Computed values

At the a collision-limit estimate on ωB97M-V//PBE0-D3(BJ) with Lindemann falloff level, the gas-phase reaction PhMe → cyclo[C(CH2)CHCHCHCHCH] + H (remark: not checked against measurements) shows a log10 of an upper bound on the rate constant in s⁻¹ (300 °C, in 100 Pa of N2) of -18.2.
According to a collision-limit estimate on ωB97M(2)//PBE0-D3(BJ) with Lindemann falloff, the gas-phase reaction CH2F2 → CH2F + F (remark: not checked against measurements) has a log10 of an upper bound on the rate constant in s⁻¹ (300 °C, in 100 Pa of N2) of -30.8.
At the a collision-limit estimate on CCSD(T)//PBE0-D3(BJ) with Lindemann falloff level, the gas-phase reaction SiF4 → SiF3 + F (remark: not checked against measurements) shows a log10 of an upper bound on the rate constant in s⁻¹ (300 °C, in 100 Pa of N2) of -45.1.
According to a collision-limit estimate on PBE0-D3(BJ) with Lindemann falloff, the gas-phase reaction Al(CH3)ClF → AlClF + CH3 (remark: not checked against measurements) has a log10 of an upper bound on the rate constant in s⁻¹ (300 °C, in 100 Pa of N2) of -13.6.
At the a collision-limit estimate on ωB97M-V//PBE0-D3(BJ) with Lindemann falloff level, the gas-phase reaction BH2OH → BHOH + H (remark: not checked against measurements) shows a log10 of an upper bound on the rate constant in s⁻¹ (300 °C, in 100 Pa of N2) of -26.1.
According to a collision-limit estimate on ωB97M(2)//PBE0-D3(BJ) with Lindemann falloff, the gas-phase reaction SiBr2Cl2 → SiBrCl2 + Br (remark: not checked against measurements) has a log10 of an upper bound on the rate constant in s⁻¹ (300 °C, in 100 Pa of N2) of -18.3.
At the a collision-limit estimate on PBE0-D3(BJ) with Lindemann falloff level, the gas-phase reaction Al(N(CH3)2)(C2H5)2 → Al(N(CH3)2)(C2H5)(CH2) + CH3 (remark: not checked against measurements) shows a log10 of an upper bound on the rate constant in s⁻¹ (300 °C, in 100 Pa of N2) of -11.8.
According to a collision-limit estimate on CCSD(T)//PBE0-D3(BJ) with Lindemann falloff, the gas-phase reaction Rh(C2H4)2(acac) → Rh(C2H4)2 + acac (acac: acetylacetonate) (remark: not checked against measurements) has a log10 of an upper bound on the rate constant in s⁻¹ (300 °C, in 100 Pa of N2) of -13.3.
At the a collision-limit estimate on PBE0-D3(BJ) with Lindemann falloff level, the gas-phase reaction CH3CHCHCCH → CH2CHCHCCH + H (remark: not checked against measurements) shows a log10 of an upper bound on the rate constant in s⁻¹ (300 °C, in 100 Pa of N2) of -13.4.
According to a collision-limit estimate on CCSD(T)//PBE0-D3(BJ) with Lindemann falloff, the gas-phase reaction Al(CH2CHCH2)Cl2 → Al(CH2CHCH2)Cl + Cl (remark: not checked against measurements) has a log10 of an upper bound on the rate constant in s⁻¹ (300 °C, in 100 Pa of N2) of -27.4.
At the a collision-limit estimate on ωB97M-V//PBE0-D3(BJ) with Lindemann falloff level, the gas-phase reaction Rh(CH2CHCHCH2)Cp → RhCp + CH2CHCHCH2 (remark: not checked against measurements; unsure, as CCSD(T) disagrees; the products need a change of spin) shows a log10 of an upper bound on the rate constant in s⁻¹ (300 °C, in 100 Pa of N2) of -7.4.
At the a collision-limit estimate on r2SCAN-D4//PBE0-D3(BJ) with Lindemann falloff level, the gas-phase reaction NbI5 → NbI4 + I (remark: not checked against measurements) shows a log10 of an upper bound on the rate constant in s⁻¹ (300 °C, in 100 Pa of N2) of 2.3.
At the a collision-limit estimate on PBE0-D3(BJ) with Lindemann falloff level, the gas-phase reaction WOBr4 → WBr4 + O (remark: not checked against measurements) shows a log10 of an upper bound on the rate constant in s⁻¹ (300 °C, in 100 Pa of N2) of -32.9.
At the a collision-limit estimate on PBE0-D3(BJ) with Lindemann falloff level, the gas-phase reaction AlI → Al + I (remark: not checked against measurements) shows a log10 of an upper bound on the rate constant in s⁻¹ (300 °C, in 100 Pa of N2) of -25.1.
At the a collision-limit estimate on PBE0-D3(BJ) with Lindemann falloff level, the gas-phase reaction Al(EtCp)(CH3)2 → Al(cyclo[C(CH2)CHCHCHCH])(CH3)2 + CH3 (remark: not checked against measurements) shows a log10 of an upper bound on the rate constant in s⁻¹ (300 °C, in 100 Pa of N2) of -8.9.
According to a collision-limit estimate on ωB97M-V//PBE0-D3(BJ) with Lindemann falloff, the gas-phase reaction SiBrI3 → SiI3 + Br (remark: not checked against measurements) has a log10 of an upper bound on the rate constant in s⁻¹ (300 °C, in 100 Pa of N2) of -14.9.
At the a collision-limit estimate on PBE0-D3(BJ) with Lindemann falloff level, the gas-phase reaction PtF2 → PtF + F (remark: not checked against measurements; spin-orbit coupling is treated only roughly) shows a log10 of an upper bound on the rate constant in s⁻¹ (300 °C, in 100 Pa of N2) of -27.6.
At the a collision-limit estimate on ωB97M(2)//PBE0-D3(BJ) with Lindemann falloff level, the gas-phase reaction Al(N(CH3)2)Cl2 → Al(CH3NCH2)Cl2 + H (remark: not checked against measurements) shows a log10 of an upper bound on the rate constant in s⁻¹ (300 °C, in 100 Pa of N2) of -17.2.
At the a collision-limit estimate on PBE0-D3(BJ) with Lindemann falloff level, the gas-phase reaction CHF3 → CHF2 + F (remark: not checked against measurements) shows a log10 of an upper bound on the rate constant in s⁻¹ (300 °C, in 100 Pa of N2) of -31.7.
At the a collision-limit estimate on PBE0-D3(BJ) with Lindemann falloff level, the gas-phase reaction CH3CN → CH2CN + H (remark: not checked against measurements) shows a log10 of an upper bound on the rate constant in s⁻¹ (300 °C, in 100 Pa of N2) of -19.8.
At the a collision-limit estimate on ωB97M(2)//PBE0-D3(BJ) with Lindemann falloff level, the gas-phase reaction WOBr → WBr + O (remark: not checked against measurements) shows a log10 of an upper bound on the rate constant in s⁻¹ (300 °C, in 100 Pa of N2) of -57.5.
At the a collision-limit estimate on ωB97M(2)//PBE0-D3(BJ) with Lindemann falloff level, the gas-phase reaction Al(CH3CH(CH2)CH3)2(hfac) → Al(CH3CH(CH2)CH3)(hfac) + CH3CH(CH2)CH3 (hfac: hexafluoroacetylacetonate) (remark: not checked against measurements) shows a log10 of an upper bound on the rate constant in s⁻¹ (300 °C, in 100 Pa of N2) of -1.4.
At the a collision-limit estimate on PBE0-D3(BJ) with Lindemann falloff level, the gas-phase reaction CHCCHCHCCH → CHCCHCCCH + H (remark: not checked against measurements) shows a log10 of an upper bound on the rate constant in s⁻¹ (300 °C, in 100 Pa of N2) of -19.1.
According to a collision-limit estimate on ωB97M(2)//PBE0-D3(BJ) with Lindemann falloff, the gas-phase reaction CH3NHCCH → CH3NCCH + H (remark: not checked against measurements) has a log10 of an upper bound on the rate constant in s⁻¹ (300 °C, in 100 Pa of N2) of -15.6.